Simulation summary

| Compound | Symmetry | Case | Theory | Remark | Result |
|---|---|---|---|---|---|
| As₂B₂In₅P₅ | Imm2, no. 44 | - | DFT-r2SCAN | - | unit-cell parameter a 3.861 Å; b 3.884 Å; unit cell dimension c 40.84 Å; density 4.883 g/cm³; mean NN distance 2.380 Å |
| Ru₃Ge (ruthenium germanide) | Fm3̄m, no. 225 | lattice fixed to that of Co₃Ge | PBEsol+DMFT | - | largest lasting magnetic moment of any d shell in the paramagnetic regime 0.372 μB; maximum short-time (τ = 0) d-shell moment 1.526 μB; quasiparticle mass renormalization 1.310 |
| BaMg2Cd3 | P4/mmm | on the lattice of BaMg2Au3 | DFT-HSE06 | - | calculated energy gap 0.00 eV |
| Y-Mn-Ga compound YMn₃Ga₉ | C2/m, no. 12 | uniaxial strain ε = +3% along [001] | DFT-r2SCAN | doubtful | elastic strain energy 4.229 meV/atom; uniaxial normal stress (compression negative) 2.640 GPa |